{"formula": "amorphous Si3N4 with 4.3 NH2 and 4.3 NH per 100 Å² of surface", "case": "SiH4 adsorbed, lateral cell area: 1.16 nm²", "xc": "r2SCAN+rVV10", "remark": "one patch of a glass that a learned potential made; the slab has a lower form", "shortest distance from the molecule's Si to the surface's N [angstrom]": 2.92, "Bader charge of the adsorbate [e]": -0.02}
{"formula": "TiN(100) (clean surface)", "case": "SiH3(NSi2H6) adsorbed, lateral cell area: 1.16 nm²", "xc": "r2SCAN+rVV10", "shortest distance from the molecule's Si to the surface's N [angstrom]": 1.75, "shortest distance from the molecule's H to the surface's Ti [angstrom]": 1.98, "shortest distance from the molecule's N to the surface's Ti [angstrom]": 2.41, "maximum relative elongation of the molecule's Si–H bonds on adsorption [%]": 10, "Bader charge of the adsorbate [e]": 0.05}